Calculated properties

Task: estimate the LAK result for an O vacancy in a stack of amorphous Al2O3 between Ru(0001) electrodes (2.1 Å from the electrode's outer plane at interface 1, at a site bonded to 2 Al + 1 Ru, 10.5×10¹³ per cm²) (remark: one site in one model).
Answer: defect-induced gain in Bader electrons of the electrode 1.20

Q: What does LAK give for N on O's site in a stack of monoclinic HfO2(001) between Ti3AlC(001) electrodes (1.7 Å from the electrode's outer plane at interface 1, at a site bonded to 2 Hf + 1 Ti, 7.5×10¹³ per cm²) (remark: one site in one model; the defect moves or rebonds away from this site)?
A: The defect-induced gain in Bader electrons of the electrode is -0.86 and the Bader charge of the N atom is -2.03 e.

Q: What does DFT (PBEsol) give for N on O's site in a stack of monoclinic HfO2(001) between TiN(111) electrodes (1.1 Å from the electrode's outer plane at interface 1, at a site bonded to 2 Hf + 1 Ti, 6.3×10¹³ per cm²) (remark: one site in one model; the defect moves or rebonds away from this site)?
A: The defect-induced gain in Bader electrons of the electrode is -0.81 and the Bader charge of the N atom is -1.68 e.

Task: estimate the LAK result for substitutional N at the O site in an amorphous Al2O3 stack between W(110) electrodes with 6.2 extra O/nm² (in amorphous Al2O3, 8.8 Å from the outermost electrode layer at interface 1, site with 3 Al nearest neighbours, areal density 8.8×10¹³ cm⁻²) (remark: one site in one model; includes another atom's leaving its site; unstable Bader basins).
Answer: defect-induced gain in Bader electrons of the electrode -0.50 and Bader charge of the N atom -2.48 e

Q: What does HSE06 hybrid DFT give for H on O's site in a stack of amorphous HfO2 between TaN(001) electrodes with 4.8 more O per nm² (1.9 Å from the electrode's outer plane at interface 1, at a site bonded to 2 Hf + 1 Ta, 8.0×10¹³ per cm²) (remark: one site in one model; the defect moves or rebonds away from this site)?
A: The defect-induced gain in Bader electrons of the electrode is 0.66 and the Bader charge of the H atom is -0.53 e.

Task: estimate the LAK result for an O vacancy in a stack of orthorhombic Hf0.5Zr0.5O2 between TiN(111) electrodes (interface #1, 1.1 Å from the electrode's outermost atomic layer, first shell of 3 Ti and 1 Zr, 6.3×10¹³/cm²) (remark: one site in one model).
Answer: defect-induced gain in Bader electrons of the electrode 0.77

Task: estimate the DFT (PBEsol) result for N interstitial in an amorphous SiO2 stack sandwiched between TaN(001) electrodes, with 4.0 more O atoms per nm² (separation of 2.0 Å from the electrode's top atomic plane facing interface 1, areal concentration 8.0×10¹³ cm⁻²) (remark: one site in one model).
Answer: defect-induced gain in Bader electrons of the electrode -1.10 and Bader charge of the N atom -1.55 e

Q: What does LAK give for F on O's site in a stack of monoclinic ZrO2(010) between TiN(001) electrodes with 5.5 more O per nm² (2.0 Å from the electrode's outer plane at interface 1, at a site bonded to 1 Ti + 2 Zr, 9.2×10¹³ per cm²) (remark: one site in one model)?
A: The defect-induced gain in Bader electrons of the electrode is 0.36 and the Bader charge of the F atom is -0.81 e.

Task: estimate the HSE06 hybrid DFT result for Si on Hf's site in a stack of amorphous HfO2 and amorphous SiO2 between TiN(001) electrodes with 1.7 more O per nm² (3.4 Å from the electrode's outer plane at interface 1 (with the amorphous HfO2), in the amorphous HfO2, at a site bonded to 1 N + 6 O, 8.6×10¹³ per cm²) (remark: one site in one model).
Answer: defect-induced gain in Bader electrons of the electrode -0.04 and Bader charge of the Si atom 3.28 e

Task: estimate the LAK result for an O vacancy in a stack of amorphous Al2O3 between Mo(110) electrodes (1.1 Å from the electrode's outer plane at interface 1, at a site bonded to 1 Al + 3 Mo, 8.9×10¹³ per cm²) (remark: one site in one model).
Answer: defect-induced gain in Bader electrons of the electrode 1.19

Task: estimate the r2SCAN meta-GGA result for a Mo(110)/monoclinic HfO2(010)/Mo(110) heterostructure with 5.6 added O atoms per nm² and Nb replacing one Hf atom (interface 1, m-HfO2 side, 3.2 Å from the electrode's surface plane, site bonded to 7 O, 9.4×10¹³ /cm²) (remark: one site in one model).
Answer: defect-induced gain in Bader electrons of the electrode 0.30, shortest bond distance from the Nb atom, to a neighboring O 1.95 Å and Bader charge of the Nb atom 2.80 e

Q: What does HSE06 hybrid DFT give for N at the position of one O atom in amorphous ZrO2 between Pt(111) electrodes (interface #1, 1.0 Å from the electrode's outermost atomic layer, first shell of 1 Pt and 3 Zr, 9.9×10¹³/cm²) (remark: one site in one model; the defect moves or rebonds away from this site; run without spin)?
A: The defect-induced gain in Bader electrons of the electrode is 0.09 and the Bader charge of the N atom is -0.89 e.

Q: What does HSE06 hybrid DFT give for an O vacancy in a stack of amorphous SiO2 sandwiched between Mo(110) electrodes, with an excess of 1.8 O per nm² (in amorphous SiO2, 3.6 Å from the outermost electrode layer at interface 1, site with 2 Si nearest neighbours, areal density 8.9×10¹³ cm⁻²) (remark: one site in one model)?
A: The defect-induced gain in Bader electrons of the electrode is 0.04 and the smallest Si-Si separation across the vacancy is 2.60 Å.

Task: estimate the HSE06 hybrid DFT result for Y at the position of one Hf atom in amorphous HfO2 between Ru(0001) electrodes (interface #1, 2.7 Å from the electrode's outermost atomic layer, first shell of 5 O and 3 Ru, 10.5×10¹³/cm²) (remark: one site in one model; run without spin).
Answer: defect-induced gain in Bader electrons of the electrode -0.34 and Bader charge of the Y atom 2.19 e

Task: estimate the r2SCAN meta-GGA result for the La_Si substitution in the Ru(0001)/amorphous SiO2/Ru(0001) sandwich containing 1.1 extra O per nm² (interface 1, 2.8 Å from the electrode's outer plane, site bound to 4 O, 10.5×10¹³ /cm²) (remark: one site in one model; includes another atom's leaving its site).
Answer: defect-induced gain in Bader electrons of the electrode -0.28, shortest bond distance from the La atom, to a neighboring O 2.19 Å and Bader charge of the La atom 2.12 e

Q: What does HSE06 hybrid DFT give for N on O's site in a stack of monoclinic HfO2(010) between W(110) electrodes (1.5 Å from the electrode's outer plane at interface 1, at a site bonded to 1 Hf + 2 W, 9.4×10¹³ per cm²) (remark: one site in one model; the defect moves or rebonds away from this site)?
A: The defect-induced gain in Bader electrons of the electrode is -0.38 and the Bader charge of the N atom is -1.72 e.

Q: What does DFT (PBEsol) give for W on Si's site in a stack of amorphous SiO2 between W(110) electrodes with 1.8 more O per nm² (interface 1, 2.2 Å from the electrode's outer plane, site bound to 4 O, 8.8×10¹³ /cm²) (remark: one site in one model; the defect moves or rebonds away from this site; includes another atom's leaving its site)?
A: The defect-induced gain in Bader electrons of the electrode is -0.07 and the Bader charge of the W atom is 1.81 e.

Task: estimate the HSE06 hybrid DFT result for O interstitial in an Pt(111)/amorphous HfO2/Pt(111) stack (separation of 1.7 Å from the electrode's top atomic plane facing interface 1, areal concentration 9.9×10¹³ cm⁻²) (remark: one site in one model; the defect moves or rebonds away from this site; run without spin).
Answer: defect-induced gain in Bader electrons of the electrode -0.93 and Bader charge of the O atom -1.21 e

Q: What does HSE06 hybrid DFT give for H_O in the TiN(001)/a-SiO2/TiN(001) stack with 1.7 excess O per nm² (interface #1, 2.0 Å from the electrode's outermost atomic layer, first shell of 2 Si and 1 Ti, 8.6×10¹³/cm²) (remark: one site in one model)?
A: The defect-induced gain in Bader electrons of the electrode is -0.45 and the Bader charge of the H atom is -0.71 e.

Task: estimate the LAK result for O vacancy in amorphous Al2O3 stack with TaN(001) electrodes and 4.8 extra O per nm² (interface #1, 2.0 Å from the electrode's outermost atomic layer, first shell of 2 Al and 1 Ta, 8.0×10¹³/cm²) (remark: one site in one model; includes another atom's leaving its site).
Answer: defect-induced gain in Bader electrons of the electrode 0.92